formula  case  theory  remark  result
interstitial O in amorphous In-Zn oxide (In:Zn = 1:2)  -  DD-PBE0  a learned potential made the glass; not checked against measurements, and a related check on crystals missed  site-to-site standard deviation of the charge transition level ε(0/-2) relative to the VBM 0.19 eV
(110)-oriented silicon with hydrogen surface termination outside the reaction site  band of the rock of GeH3 bonded to Ge (2 modes per cell) at the reacting site after the step GeH4(g) → GeH3* + H* (at two bonded surface atoms (bare Ge and bare Ge)), simulation cell of 1.3 nm²  rev-vdW-DF2  not checked against measurements; the product may have lower forms  surface-normal component of the infrared intensity per cell 1.3 km/mol